{"formula": "Sr4Br3ClI4", "sg": "P1", "xc": "HSE06", "calculated bandgap energy [eV]": 5.03}
{"formula": "ordered Sc0.6Al0.4N", "sg": "R-3m", "case": "+2% biaxial strain in the (0001) plane", "xc": "GW (G0W0 from r2SCAN)", "calculated bandgap energy [eV]": 1.66}
{"formula": "Fr2TlInI6", "sg": "Fm-3m", "case": "on the lattice of Fr2TlInBr6", "xc": "HSE06", "calculated bandgap energy [eV]": 0.79}
{"formula": "ScHfRuNi", "sg": "F-43m", "xc": "HISS+SOC", "calculated bandgap energy [eV]": 0.00}